Task: estimate the r2SCAN result for the (100) surface of CaMgIn [P4/nmm] (13.4 Å film) (remark: doubtful).
Answer: DOS near E_F (about ±0.2 eV) 0.484 states/eV per atom

Task: estimate the PBEsol result for PdPtSe2Te2 [P21/c, #14].
Answer: E_f -0.27 eV atom⁻¹